With AM05, we obtain for the palladium indium fluoride PdInF6 (P-1) (uniaxially strained by -2.4% along [100]) (remark: doubtful: the average over energy may be far from the value at the Fermi level itself, and can even change the other way) a mean density of states in a window of roughly ±0.2 eV centred on E_F of 0.607 states/eV per atom.

With r²SCAN, we obtain for Ca2 Ga4 La1 Si4 Y1 (C2/m) an enthalpy of formation of -0.6 eV atom⁻¹.